| Formula | Symmetry | System | Method | Remark | Result | expt. |
|---|---|---|---|---|---|---|
| GaCu2CaGe | Imm2 | neutral germanium-site vacancy (V_Ge), 25-atom supercell, referenced to the pure elements | DFT-PBEsol | - | defect formation enthalpy ΔHf 1.6 eV | - |
| Ru2PtAg | R3m | (11-20) surface, 5.4 Å film | r2SCAN+SOC | - | vacuum work function 4.5 eV | - |
| CoFe5Si2 | P-4m2 | - | DFT-PBEsol | - | DOS near EF (about ±0.4 eV) 0.719 states/eV per atom; spin polarisation of the electronic states near the Fermi level 20.68 %; largest atomic spin magnetic moment 2.572 μB | - |
| RuNbTa2 | Fm-3m | neutral niobium-site vacancy (V_Nb), 32-atom supercell, referenced to the pure elements | DFT-HSE06 | doubtful: it includes the strain energy of another functional's geometry | defect formation enthalpy ΔHf 1.7 eV | - |
| Al3GaInP5 | Imm2 | (1 0 0) facet, film thickness 3.9 Å | DFT-HSE06 | - | calculated electronic band gap 2.6 eV | - |
| Ir3Nb | Pm-3m | - | DFT-HSE06 | - | DOS near EF (about ±0.4 eV) 0.258 states/eV per atom | - |
| Pd4WV | P4/mmm | - | DFT-PBEsol | - | volume per atom 14 Å^3/atom | - |
| NiFe5 | - | (010) slab, film thickness ~15 Å, {110}-oriented with respect to the parent cubic axes | DFT-r2SCAN | not the ground state; doubtful: the result may owe much to the strain of another method's geometry | DOS near EF (about ±0.2 eV) 0.740 states/eV per atom; spin polarisation of the electronic states near the Fermi level -62.92 %; largest atomic spin magnetic moment 3.031 μB | - |
| Mo2Zn9Al3 | P-3m1 | neutral Al-on-Zn antisite (next to 2 Al, 2 Mo and 6 Zn), 42-atom cell, from the pure elements | DFT-r2SCAN | - | defect formation enthalpy ΔHf -0.1 eV | - |
| ZnAg2Cl4 | I-4 | neutral chlorine-site vacancy (V_Cl), 35-atom supercell, referenced to the pure elements | DFT-r2SCAN | - | defect formation enthalpy ΔHf 3.1 eV | - |
| CuCoIrSi | F-43m | palladium atom occupying a copper lattice site (Pd_Cu), 1/8 substitution | optB88-vdW | doubtful: it includes the strain energy of another functional's geometry | ΔE_sub 0.9 eV | - |
| NbVO4 | Cmm2 | - | DFT-r2SCAN | - | DOS near EF (about ±0.2 eV) 0.159 states/eV per atom; spin polarisation of the electronic states near the Fermi level 99.63 %; largest atomic spin magnetic moment 1.589 μB | - |
| ScZn2Mg10 | P-1 | large pair separation | DFT-HSE06 | - | DOS near EF (about ±0.4 eV) 0.336 states/eV per atom | - |
| ZrTiAs2 | P63mc | - | DFT-PBEsol | - | softest optical mode frequency at q = 0 (negative if unstable) 103.0 cm^-1 | - |
| zircon-type VYbO4 | - | - | MS-PBEl | 4f moments left out | magnetization M 0.0 μB/atom | - |
| ZnSiO3 ilmenite | - | magnesium atom occupying a silicon lattice site (Mg_Si), 1/14 substitution | BEEF-vdW | - | net μ_spin per cell 1.998 μB; largest atomic spin magnetic moment 0.120 μB | - |
| Zr3Te | P4/mmm | (1 1 0) facet, film thickness 10.5 Å | DFT-r2SCAN | - | vacuum work function 3.7 eV | - |
| TlLaSe2 | R-3m | neutral selenium-on-thallium antisite defect (Se_Tl), simulation box of 28 atoms | HSE06@PBE | - | calculated maximum bandgap in the neighbourhood of the Fermi energy 1.800 eV; calculated electronic gap between occupied and empty levels 1.066 eV; net μ_spin per cell 3 μB; largest atomic spin magnetic moment 0.872 μB | - |
| TiS2 | P42/mnm | - | DFT-r2SCAN | - | DOS near EF (about ±0.4 eV) 0.158 states/eV per atom | - |
| Al3InP3Sb | R3m | zinc atom occupying an aluminum lattice site (Zn_Al) (next to 4 P), 1/12 substitution | r2SCAN+D3(BJ)-ATM | doubtful: the moment doesn't fit the electron count, so bands are partly filled on this k-mesh | net μ_spin per cell 0.556 μB; largest atomic spin magnetic moment 0.068 μB | - |
| Ni2Pd3Co2 | R3m | (11-20) facet, film thickness 3.9 Å | DFT-r2SCAN | - | magnetization M 1.0 μB/atom | - |
| Nb6C3N | R3 | phosphorus atom occupying a carbon lattice site (P_C) (site 1 of 3), 1/12 substitution | DFT-r2SCAN | - | length of lattice vector a 5.466 Å; cell length c 15.24 Å; mean dopant–neighbour distance over the 6 closest atoms 2.382 Å; relative change in volume per atom 2.183 % | - |
| RuCs2Cl5Br | I4mm | neutral ruthenium-site vacancy (V_Ru), simulation box of 36 atoms | DFT (LDA) | - | DOS near EF (about ±0.4 eV) 0.462 states/eV per atom; spin polarisation of the electronic states near the Fermi level -68.39 %; net μ_spin per cell 6.006 μB; largest atomic spin magnetic moment 1.360 μB | - |
| Pd5Fe3 | Cmmm | - | SOGGA | - | DOS near EF (about ±0.4 eV) 0.900 states/eV per atom; spin polarisation of the electronic states near the Fermi level -61.04 %; largest atomic spin magnetic moment 3.135 μB | - |
| FePt5Zn4 | P4/mmm | (110) surface, 7.9 Å film | HSE12 | - | DOS near EF (about ±0.2 eV) 0.203 states/eV per atom; spin polarisation of the electronic states near the Fermi level -5.02 %; largest atomic spin magnetic moment 3.582 μB | - |
| LiAlSi2O6 | C222 | - | DFT-PBEsol | - | length of lattice vector a 5.270 Å; b 9.112 Å; cell length c 5.487 Å; density 2.345 g/cm3; average distance from each atom to its closest neighbor 1.670 Å; average distance from Si to its 4 nearest neighbors 1.623 Å | LiAlSi2O6 (spodumene, C2/c): density 3.13 g/cm³ |
| Al8Fe4Hf | I4/mmm | zinc atom occupying an aluminum lattice site (Zn_Al) (12-fold site), 1/32 substitution | DFT-r2SCAN | doubtful | ΔE_sub 0.6 eV | - |
| Rb2CdNiF6 | Fm-3m | neutral Cd-on-Ni antisite, 40-atom cell | DFT-r2SCAN | not the ground state | net μ_spin per cell 6 μB; largest atomic spin magnetic moment 1.753 μB | - |
| PbSnSSe | R3m | (11-20) surface, 8.4 Å film | MS1 | doubtful: the cells may differ in a second way, such as a distortion that only some of them made, so their differences needn't come from the stated change | electron affinity (EA) 3.4 eV | - |
| SrPo | Fm-3m | - | DFT-PBEsol | - | bulk modulus K 32 GPa | - |
| zircon-type VGdO4 | - | silicon atom occupying an oxygen lattice site (Si_O), with 4.17% silicon | DD-RSH-CAM | - | calculated electronic gap between occupied and empty levels 2.068 eV; net μ_spin per cell 44 μB; largest atomic spin magnetic moment 6.992 μB | - |
| ZnZr2N | P63/mmc | boron atom occupying a nitrogen lattice site (B_N), with 12.5% boron | DFT-r2SCAN | - | length of lattice vector a 3.290 Å; cell length c 14.10 Å; mean dopant–neighbour distance over the 6 closest atoms 2.320 Å; relative change in volume per atom 1.371 % | - |